Simulation summary

| crystal | symmetry | lab value | functional | result |
|---|---|---|---|---|
| trigonal GaY2SiI2 | P3m1 | - | r²SCAN | density 5.07 g/cm³; energy above competing phases 9 meV/atom; cohesive energy 4.22 eV/atom; states at Fermi level 0.20 per eV per atom |
| cubic Ti4Fe3CaO12 | Im-3 | - | r2SCAN+U | density 4.69 g/cm³; energy above competing phases 29 meV/atom |
| monoclinic SrZn2As2O8 | P2_1/c | - | r²SCAN | density 4.24 g/cm³; energy above competing phases -23 meV/atom; cohesive energy 4.44 eV/atom |
| triclinic Fe2Mn5H13 | P-1 | - | r²SCAN | density 4.48 g/cm³; energy above competing phases 48 meV/atom; cohesive energy 2.85 eV/atom; states at Fermi level 0.10 per eV per atom |
| tetragonal W3Ta2Sb2 | I4/mmm | - | r²SCAN | density 13.86 g/cm³; energy above competing phases 146 meV/atom; cohesive energy 6.40 eV/atom; states at Fermi level 0.39 per eV per atom |
| triclinic AuCe2P2O | P-1 | - | r²SCAN | density 7.51 g/cm³; energy above competing phases -31 meV/atom; cohesive energy 5.39 eV/atom |
| rhombohedral Sc3Ca2N4 | R-3m | - | r²SCAN | density 3.41 g/cm³; cohesive energy 5.61 eV/atom; states at Fermi level 0.069 per eV per atom |
| Ag2Te | P-3m1 | Ag2Te (hessite, P21/c): density 8.5 g/cm³ | rev-vdW-DF2 | density 8.27 g/cm³; states at Fermi level 0.496 per eV per atom |
| monoclinic W2V2NaKO12 | Pc | - | r²SCAN | density 4.50 g/cm³; energy above competing phases 39 meV/atom; cohesive energy 5.79 eV/atom |
| rhombohedral ZnLu2S4 | R-3m | - | r²SCAN | density 5.73 g/cm³; energy above competing phases 21 meV/atom; cohesive energy 5.06 eV/atom |
| rhombohedral Sn3Sr | R-3m | - | r²SCAN | density 6.20 g/cm³; energy above competing phases 63 meV/atom; cohesive energy 3.28 eV/atom; states at Fermi level 0.41 per eV per atom |
| trigonal Ta2Ni12Mg7Li6O27 | P-3m1 | - | r2SCAN+U | density 5.73 g/cm³; energy above competing phases 30 meV/atom |
| trigonal Cu2Pb4Se3S2 | P-3m1 | - | r²SCAN | density 7.71 g/cm³; energy above competing phases 62 meV/atom; cohesive energy 3.44 eV/atom |
| Ba3Nb3O6(BO3)2 | P-62m | - | r²SCAN | density 5.39 g/cm³; energy above competing phases 64 meV/atom; cohesive energy 6.54 eV/atom; states at Fermi level 0.10 per eV per atom |
| rhombohedral Hf3NH3 | R3m | - | r²SCAN | density 12.49 g/cm³; energy above competing phases 9 meV/atom; cohesive energy 5.35 eV/atom; states at Fermi level 0.23 per eV per atom |
| tetragonal Ta3Si2 | P4/mbm | - | r2SCAN+rVV10 | density 12.82 g/cm³; energy above competing phases 44 meV/atom; cohesive energy 7.55 eV/atom; states at Fermi level 0.57 per eV per atom |